SnPbCsBr5 (Fmmm) / LDA / hole mass (harmonic mean over directions) 1.200 m_e
ZrHfO4 (Pc), (001) plane strained biaxially by +1.6%, remaining dimensions unchanged / PBEsol / hole mass (harmonic mean over directions) 1.714 m_e / energy relative to the unstrained cell 8.659 meV/atom / mean in-plane stress, positive in tension 8.142 GPa
NbTaAg2O6 (R3), under biaxial strain of -2% in the (0001) plane / PBEsol / hole mass (harmonic mean over directions) 1.417 m_e / energy relative to the unstrained cell 7.920 meV/atom / mean in-plane stress, positive in tension -5.220 GPa
GaAl2N3 (P3m1) / PBE+D3 (remark: doubtful) / hole mass (harmonic mean over directions) 0.574 m_e
Sr2TiN2I2 (I4/mmm), at 10 GPa / PBEsol (remark: doubtful: the gap is so narrow that the bands may be inverted) / hole mass (harmonic mean over directions) 1.150 m_e
Ge2PBr, isolated sheet, +2.4% uniaxial strain along the shortest lattice vector / PBE / hole mass (harmonic mean over directions) 0.384 m_e / energy relative to the unstrained cell 3.463 meV/atom / uniaxial stress, positive in tension 2.105 N/m
PbSeO3, isolated sheet / PBEsol / hole mass (harmonic mean over directions) 1.038 m_e
AlGaBN3 (P3m1), at p = 5 GPa / PBE / hole mass (harmonic mean over directions) 0.586 m_e
ZnSr2N2 (I4/mmm), under biaxial strain of +1% in the (100) plane / GLLB-SC (remark: doubtful) / hole mass (harmonic mean over directions) 0.994 m_e
ZnMgO2 (C2/m) / PBEsol (remark: doubtful) / hole mass (harmonic mean over directions) 0.937 m_e
Sn2TiSiO8 (P-1) / LDA+U / hole mass (harmonic mean over directions) 1.664 m_e
MnTiSr2O6 (Fm-3m) / LDA (remark: doubtful) / hole mass (harmonic mean over directions) 2.672 m_e
Hf2CaBaO6 (Pm) / RPBE / hole mass (harmonic mean over directions) 1.701 m_e
rock-salt CsF (Fm-3m) / PBEsol / hole mass (harmonic mean over directions) 1.819 m_e
BaSrHf2O6 (P4/mmm) / LAK (remark: doubtful) / hole mass (harmonic mean over directions) 1.253 m_e
GeSi4C5 (Imm2) / GFN1-xTB (tight binding) (remark: doubtful) / hole mass (harmonic mean over directions) 0.714 m_e
GeC2O6 (C222) / PBE+U (remark: doubtful) / hole mass (harmonic mean over directions) 2.198 m_e
NaSbSeTe, isolated sheet / PBEsol / hole mass (harmonic mean over directions) 0.109 m_e
Al5As2Sb3 (I-4m2) / PBEsol / hole mass (harmonic mean over directions) 0.185 m_e / shear modulus (Hill average) 32.04 GPa / Young's modulus (Hill average) 81.58 GPa / elastic constant C11 109.2 GPa / elastic constant C12 25.90 GPa
NaSb (P2_1/c), +1.5% uniaxial strain parallel to [100] / PBE / hole mass (harmonic mean over directions) 0.606 m_e / energy relative to the unstrained cell 0.254 meV/atom / uniaxial stress, positive in tension 0.285 GPa
ZrPbO3 (Amm2), +1% uniaxial strain parallel to [010] / r²SCAN / hole mass (harmonic mean over directions) 0.608 m_e / energy relative to the unstrained cell 0.797 meV/atom / uniaxial stress, positive in tension 1.890 GPa
LuYSe2F2 (R-3m), under biaxial strain of -1.6% in the (0001) plane / PBEsol / hole mass (harmonic mean over directions) 0.394 m_e / energy relative to the unstrained cell 5.512 meV/atom / mean in-plane stress, positive in tension -2.781 GPa
SnSi3O8 (P1) / PBEsol (remark: doubtful) / hole mass (harmonic mean over directions) 3.348 m_e
Ruddlesden-Popper TiSr2O4 / PW91 / hole mass (harmonic mean over directions) 1.508 m_e
HfGe2Si3N8 (Pm) / PBEsol (remark: doubtful) / hole mass (harmonic mean over directions) 1.389 m_e
Ti2ZrHfO8 (Pm) / PBE / hole mass (harmonic mean over directions) 4.180 m_e
YSc2In3N6 (C2/m), -0.8% uniaxial strain along [010] / PBEsol (remark: doubtful: the gap is so narrow that the bands may be inverted) / hole mass (harmonic mean over directions) 0.525 m_e
WSe3 (P4/ncc) / GFN1-xTB (tight binding) (remark: doubtful: it relaxed to a cell whose proportions differ from the given one's by over 8%) / hole mass (harmonic mean over directions) 0.963 m_e
Ti2HfBa3O9 (Pmm2) / RPBE (remark: doubtful) / hole mass (harmonic mean over directions) 1.309 m_e
Ga5AlP2As4 (R3), at 6 GPa / PBEsol / hole mass (harmonic mean over directions) 0.228 m_e
Mg7SeSTe5 (Cm) / r²SCAN / hole mass (harmonic mean over directions) 0.719 m_e
InTlI2 (P4/mmm) / RPBE / hole mass (harmonic mean over directions) 0.858 m_e